First-principles data

Crystal  System  Theory  Remark  E_seg at the most stable site vs. the same site type in bulk CoSi2 (negative if bound) [eV]
Ni substituting for Co at the Σ5 (310)[001] symmetric tilt grain boundary in fluorite CoSi2  1.12 solute atoms per nm²  DFT (r2SCAN)  not checked against measurements; a lower structure may exist  -0.13